DFT results

the reaction N2O* → N2* + O* on Ru(0001) precovered with 1.9 (Cp) per nm², 1.59 nm² cell / optB88-vdW//rev-vdW-DF2 (remark: the same calculation in rev-vdW-DF2 missed its lab check on clean surfaces' barriers; the clean surface's value is doubtful; the clean surface's cell may differ in width) / energy of the transition state less that on the clean surface, both relative to the gas: -0.21 eV